With HISS, we obtain for the (110) surface of FeCo2Ni (P4mm) (5.2 Å film) (remark: doubtful: it includes the strain energy of another functional's geometry) an E_surf of 1.47 J m⁻². With HSE06, we obtain for a neutral mercury monovacancy (V_Hg) in AgCuHgSnTe₄ (I4̄) (pure-element reservoirs, 32-atom supercell) (remark: doubtful: it includes the strain energy of another functional's geometry) a defect formation enthalpy ΔHf of 1.86 eV. With BEEF-vdW, we obtain for Pu₂O₂S (P3̄m1) a highest spin moment of any atom of 4.982 μB. Calculations on Cd₂HgS₃ (Cmc2₁) with HSE06 yield a unit cell dimension a of 12.54 Å, a cell length b of 7.238 Å, a lattice parameter c of 6.807 Å, a mass per unit volume of 5.609 g/cm^3, an average nearest-neighbor distance ⟨dNN⟩ of 2.552 Å and a closest atom–atom distance of 2.550 Å.